La₂N₂Se₂Ti (No. 139) by MGGAC -> hole conductivity effective mass (directional harmonic mean) 0.341 m₀
O₃SnZr (No. 99) by PBEsol -> hole conductivity effective mass (directional harmonic mean) 0.496 m₀